Simulation summary

tetragonal Yb2Eu2Bi2O (I4/mmm, #139) ((001) plane strained biaxially by +4.5%, remaining dimensions unchanged) was studied in DFT (r2SCAN) (remark: doubtful: the average over energy may be far from the value at the Fermi level itself, and can even change the other way), where its DOS within ~0.2 eV of EF equals 0.817 states/eV per atom.
Within vdW-DF-C09, trigonal CoCu3Al6 (P3m1, #156) is found to have a DOS within ~0.2 eV of EF of 0.188 states/eV per atom.
Within DFT (r2SCAN), tetragonal MgPt6Ga (P4/mmm, #123) is found to have a DOS within ~0.2 eV of EF of 0.701 states/eV per atom.
monoclinic Ni2Cu3Au3 (P2/m, #10) was studied in DFT-PBEsol, where its DOS within ~0.2 eV of EF equals 0.604 states/eV per atom, its spin polarization near EF equals -16.98 % and its maximum atom-resolved spin moment equals 0.190 μ_B.
Within vdW-DF2, tetragonal Nb8Ag (I4/mmm, #139) is found to have a DOS within ~0.2 eV of EF of 1.103 states/eV per atom.
Within MS-PBEl, tetragonal TaMo7 (P4/mmm, #123) ([110] axis strained uniaxially by -0.8%) (remark: doubtful) is found to have a DOS within ~0.2 eV of EF of 0.495 states/eV per atom.
Within r²SCAN+D3(BJ), rhombohedral In3Se4 (R-3m, #166) (under an applied pressure of 1 GPa) is found to have a DOS within ~0.2 eV of EF of 0.153 states/eV per atom.
Within hybrid DFT (HSE06), PtSi4 (Ccce) (at 7.5 GPa) is found to have a DOS within ~0.2 eV of EF of 0.058 states/eV per atom.